DFT results

| compound | symmetry | theory | remark | heat of formation [eV/atom] |
|---|---|---|---|---|
| NaSnF2I | P21/m | HSE06 hybrid DFT | - | -2.0 |
| Ba2WCuO6 | I4/mmm | BEEF-vdW | doubtful: it includes the strain energy of another functional's geometry | -2.3 |
| Ni3Cd | I4/mmm | r2SCAN meta-GGA | doubtful: it includes the strain energy of another functional's geometry | 0.2 |
| CuCdHgGaTe4 | I-4 | PET-OMAD-S (machine-learned potential) | - | -0.2 |
| Cs4Au2PBi | Amm2 | HSE06 hybrid DFT | - | -0.5 |
| TaIr3 | I4/mmm | vdW-DF-cx | doubtful: it includes the strain energy of another functional's geometry | -0.6 |
| Pd3In4 | C2/m | SevenNet-0 (machine-learned potential) | - | -0.5 |
| HfCo2NiSi5 | P3m1 | SOGGA | - | -0.6 |